DFT results

C$_{3}$BrN (P2$_{1}$/m, #11) | PET-MAD-S 1.6+D3(BJ) (machine-learned potential) | ΔE$_{f}$: 0.68 eV atom⁻¹
SnAl$_{2}$MnO$_{6}$ (R3, #146) | GAM | ΔE$_{f}$: -1.88 eV atom⁻¹
LaOH (F-43m) | GGA-PBEsol | ΔE$_{f}$: -2.27 eV atom⁻¹
Sn$_{2}$GePb$_{5}$ (Imm2, #44) | HSE06 (remark: doubtful: it includes the strain energy of another functional's geometry) | ΔE$_{f}$: 0.22 eV atom⁻¹
Sr5CaO6 (C2/m) | PBEsol+D3(BJ) (remark: doubtful: it includes the strain energy of another functional's geometry) | ΔE$_{f}$: -2.95 eV atom⁻¹
WHf$_{3}$Si$_{2}$C$_{6}$ (P3m1, #156) | GGA-PBEsol | ΔE$_{f}$: 0.10 eV atom⁻¹
Sc2Ni9Ga (P4/mmm) | LDA (remark: doubtful: it includes the strain energy of another functional's geometry) | ΔE$_{f}$: -0.40 eV atom⁻¹
AgCuSO4 (I-4) | MACE-MPA-0 (machine-learned potential) | ΔE$_{f}$: -1.00 eV atom⁻¹
Ag3PtGa3Ge2 (P-62m) | SCAN+rVV10 | ΔE$_{f}$: -0.01 eV atom⁻¹
Nb$_{6}$HfC$_{2}$N$_{5}$ (Imm2, #44) | HSE06 (remark: doubtful: it includes the strain energy of another functional's geometry) | ΔE$_{f}$: -1.05 eV atom⁻¹
CuY$_{2}$Ge$_{6}$ (Amm2, #38) | r²SCAN | ΔE$_{f}$: -0.45 eV atom⁻¹
Au3PSe4 (Pmn21) | optB88-vdW (remark: doubtful: it includes the strain energy of another functional's geometry) | ΔE$_{f}$: 0.09 eV atom⁻¹
Rh$_{8}$HfMg$_{3}$ (P3m1, #156) | r²SCAN | ΔE$_{f}$: -0.42 eV atom⁻¹
ScLuSi (I4/mmm, #139) | HSE06 (remark: doubtful: it includes the strain energy of another functional's geometry) | ΔE$_{f}$: -0.69 eV atom⁻¹
CO2 (Cmce) | rev-vdW-DF2 | ΔE$_{f}$: -1.38 eV atom⁻¹
Al$_{2}$Ba$_{3}$O$_{6}$ (I4/mmm, #139) | r²SCAN | ΔE$_{f}$: -3.06 eV atom⁻¹; vs observed: Al2Ba3O6 (Pa-3): formation enthalpy -3508.3 kJ/mol (298 K)
Ti2BAs (Cmcm) | r²SCAN+SOC | ΔE$_{f}$: -0.82 eV atom⁻¹
LiGdS$_{2}$ (R-3m, #166) | GGA-PBEsol | ΔE$_{f}$: -1.88 eV atom⁻¹
Hf$_{2}$CuBiN$_{4}$ (Cmcm, #63) | HSE06 (remark: doubtful: it includes the strain energy of another functional's geometry) | ΔE$_{f}$: -0.63 eV atom⁻¹
MgBaSbH (P4/nmm, #129) | r²SCAN | ΔE$_{f}$: -0.88 eV atom⁻¹
MnPtCo2 (P4/mmm) | GGA-PBEsol | ΔE$_{f}$: -0.07 eV atom⁻¹
LuSr$_{2}$AsO$_{6}$ (C2/m, #12) | WC (remark: doubtful: it includes the strain energy of another functional's geometry) | ΔE$_{f}$: -2.74 eV atom⁻¹
PtCoRhTa (Pmmm, #47) | r²SCAN | ΔE$_{f}$: -0.55 eV atom⁻¹
Al$_{3}$Co$_{3}$Ti$_{2}$ (P4mm, #99) | GAM | ΔE$_{f}$: -0.27 eV atom⁻¹